Simulation summary

PBEsol (partly with r²SCAN force constants) + T-matrix and Boltzmann transport predicts that an interstitial molybdenum atom in diamond (C) (neutral charge state) (remark: the same calculation in r2SCAN missed its lab check; from a small supercell, whose images affect the defect strongly) has a lattice contribution to the thermal conductivity at 300 K with 1 × 10¹⁷ defects per cm³ of 2280 W/mK, a lattice component of the thermal conductivity at 300 K with 1 × 10¹⁸ defects per cm³ of 2060 W/mK, a phononic thermal conductivity at 300 K with 1 × 10¹⁹ defects per cubic centimetre of 1290 W/mK and a lattice heat conductivity for 1 × 10²⁰ defects per cubic centimetre at 300 K of 406 W/mK. RPBE//rev-vdW-DF2 predicts that atomic Ni adsorbed on Al/Ni-terminated NiAl(110) precovered with 6.4 CH per nm² (0.94 nm² of surface per periodic cell) (remark: the same calculation in rev-vdW-DF2 missed its lab check on clean surfaces; the layer rearranges into a lower form than its reference) has a formation energy with respect to Ni(s) of 0.24 eV and an adsorption energy penalty vs. the clean surface (positive = weaker binding) of -0.63 eV. DFT-PBEsol predicts that the O interstitial at the (111) twin boundary of MnP-type NiSi (0.88 at/nm² of solute) (remark: not checked against measurements) has a segregation energy at the most favorable site relative to the corresponding bulk NiSi site, negative if segregating of -1.68 eV. ωB97M(2)//PBE0-D3(BJ) gives the gas-phase reaction Co(EtCp)2 + NH3 → Co(EtCp)(NH2) + EtCpH (remark: not checked against measurements; the saddle lies below the separated products; a ground state's spin is unsure; the products need a change of spin; the barrier from the reactants' complex may be much higher) an enthalpy of activation at 298 K (one step, relative to separated reactants) of 172.3 kJ mol⁻¹. harmonic transition-state theory on optB88-vdW//rev-vdW-DF2 predicts that the dissociation of adsorbed (CH3)2NNH2 into adsorbed CH3N(CH2)NH2 and H on CH2CHCHCH2-precovered Mo(110) (1.8 CH2CHCHCH2 per nm²) (1.12 nm² of surface per periodic cell) (remark: the same calculation in rev-vdW-DF2 missed its lab check on clean surfaces' barriers; any barrier to entering the layer is left out; may be too fast, as any rise to the separated fragments isn't counted) has a log10 of the reactive sticking coefficient at 300 °C, neglecting site blocking by the layer of 0.0. HSE06 ΔSCF on r²SCAN geometries predicts that a boron dopant on a silicon site in Si2N2O (Cmc21) (charge -1, atom: N with 1 B at 1.61 Å and 2 Si at 1.71 Å, 1.6 Å from the defect) (remark: such values missed their lab check) has a N 1s binding energy shift with respect to the pristine bulk of -1.30 eV. LAK on r²SCAN geometries predicts that a Ga atom (bonded to 4 O; 2.47 Å from the defect) at interstitial H (charge +1; as a hydroxyl; nearest metals Ga at 2.5 Å, Ga at 2.7 Å, In at 2.8 Å, Ga at 3.3 Å and Ga at 3.9 Å) in a-InGaZnO4 (low density, 4.75 g/cc) (remark: such values missed their lab check; a learned potential made the glass; includes a lasting rearrangement of the glass) has a C_Q(⁷¹Ga) of 19.8 MHz. PBE0-D3(BJ) gives the gas-phase reaction SnMe3(hfac) → SnMe3 + hfac (hfac: hexafluoroacetylacetonato) a shortest Sn-O bond length to the leaving ligand in the reactant of 2.096 Å, a maximum Sn-O distance to the leaving ligand in the reactant of 2.666 Å, a cumulative Wiberg-Mayer bond order of the leaving ligand to the remaining fragment of 0.58, a relaxed force constant of the cleaved bond, before cleavage of 143 N/m, a q_Bader(leaving ligand) in the reactant of -0.80 e and an electronic dissociation energy to unrelaxed fragments of 407 kJ mol⁻¹. PBEsol on r²SCAN+rVV10 geometries gives a free-standing (0001) film of 6 cation layers cut from wurtzite (P63mc) ZnO (2×2 cell, with 2 × (NH2⁻ added on the positive face and H⁺ added on the negative face) per 36 Å² cell) (remark: not checked against measurements) a surface energy γ (mean of both faces, relative to the crystal and free NH3 at 0 K) of 0.57 J m-2 and an energy above the bulk hexagonal wurtzite phase (P63mc) plus free NH3 at 0 K of 107.4 meV per cation. transition-state theory on optB88-vdW//r²SCAN+rVV10 gives pyrrole adsorbed on TiN (100), bare (cell footprint 1.16 nm²) (remark: not checked against measurements) an Arrhenius desorption activation energy of the intact molecule at 250 °C of 0.67 eV, a log10 of the rate constant for non-dissociative desorption in s⁻¹ at 150 °C of 8.1, a log10 of the rate constant for non-dissociative desorption in s⁻¹ at 250 °C of 9.7, a log10 of the rate constant for non-dissociative desorption in s⁻¹ at 350 °C of 10.7 and a log10 of the rate constant for non-dissociative desorption in s⁻¹ at 450 °C of 11.4. transition-state theory on r²SCAN+rVV10 predicts that the reaction AlMe2(OiPr) → C5H12AlO* + H* (by C-H scission; AlMe2(OiPr) = isopropoxodimethylaluminium) at a full inhibitor layer of acetic acid (bound by AcOH → C2H3O2* + ½ H2; 6.7 per nm²) on clean copper (111) surface (1.48 nm² periodic slab, gas held at 10 Pa) (remark: not checked against measurements; assumes that the H is carried off; the inhibitors move aside, over an unknown barrier; with estimated vibrations) has a lg(r_net / s⁻¹) per site, competing pathways excluded, T = 150 °C of -11.6, a lg(r_net / s⁻¹) per site, competing pathways excluded, T = 250 °C of -9.7 and a lg(r_net / s⁻¹) per site, competing pathways excluded, T = 350 °C of -8.3. rev-vdW-DF2//r²SCAN+rVV10 gives tetrakis(dimethylamido)hafnium adsorbed on a full inhibitor layer of (diethylamino)trimethylsilane (bound by SiMe3(NEt2) + H* → SiC3H9* + C4H11N; 2.5 per nm²), less one molecule per cell, on amorphous HfO2 with 6.7×10¹⁴ OH/cm² (cell footprint 1.19 nm²) (remark: not checked against measurements; one patch of a glass that a learned potential made) an adsorption energy for molecular (undissociated) adsorption, negative if favourable of -0.90 eV. optB88-vdW//rev-vdW-DF2 predicts that the surface reaction CH3OH_ads → CH3O_ads + H_ads on single-crystal Ir(111) (remark: the same calculation in rev-vdW-DF2 missed its lab check) has an activation energy from the adsorbed reactant of 0.73 eV and an apparent activation energy relative to the gas-phase reactant of 0.01 eV. rev-vdW-DF2//r²SCAN+rVV10 gives the reaction N-H* + HfCl4 → N-HfCl3* + HCl at a full inhibitor layer of 2,2,6,6-tetramethyl-3,5-heptanedione (enol) (bound by Hthd + NH2* → C11H19O2* + NH3; 1.7 per nm²) on amorphous Si3N4 with 4.3 NH2 and 4.3 NH per nm² (1.16 nm² cell) (remark: not checked against measurements; its edge-sharing tetrahedra may be unusually reactive; one patch of a glass that a learned potential made; the slab has a lower form) an overall energy change of reaction from isolated reactants to isolated products of 1.35 eV. r²SCAN-D4//ωB97X-D3(BJ) gives the gas-phase dissociative electron attachment e⁻ + SiCl2(OSiMe3) → SiCl2 + OSiMe3⁻ (remark: not checked against measurements) a thermochemical threshold at 0 K of 1.21 eV. r²SCAN+rVV10//rev-vdW-DF2 gives solid Zn(C13H30N3S)2 (C13H30N3S has SMILES CC(C)(C)N=S(C)(=NC(C)(C)C)[N-]C(C)(C)C) (molecular crystal, C2/c, Z = 2 (primitive cell), ordered model of the disordered structure) (remark: the same calculation in rev-vdW-DF2 missed its lab check on differences between like compounds) a ΔE_sub (static, no vibrations) of 162.3 kJ mol⁻¹ and an enthalpy of sublimation at 298 K, estimated as the static sublimation energy minus 2RT of 157.3 kJ mol⁻¹.